A surface Hf atom (bonded to 6 O, and to N of the adsorbate; 0.8 Å below the adsorbate-free surface's top heavy atom) beside intact adsorbed SiMe3(NMe2) on bare monoclinic HfO2(-111) (coverage 0.76 per nm²) was studied in PBEsol ΔSCF on r²SCAN+rVV10 geometries (remark: its lab check passed, but had no case like this; its calibration, in a metal, may not carry over; less sure for a transition metal in a compound), where its Hf 4f7/2 BE (vs. E_vac of the adsorbate-free surface, one-point calibration to experiment) equals 21.13 eV. A Hf atom (in C10H11HfO; bonded to O and 10 C, and to O of the surface) of the adsorbed product of the step O-Hf(C5H5)2Cl* + H2O → O-Hf(C5H5)2(OH)* + HCl (earlier: HfCp2Cl2 binds at O-H and loses Cl as HCl) on α-cristobalite SiO2(101) with 4.9 single silanols per nm² (coverage 0.61 per nm²) was studied in r²SCAN ΔSCF on r²SCAN+rVV10 geometries (remark: its lab check passed, but had no case like this; its calibration, in a metal, may not carry over; the product may have lower forms; less sure for a transition metal in a compound), where its Hf 4f7/2 BE (vs. E_vac of the adsorbate-free surface, one-point calibration to experiment) equals 21.97 eV.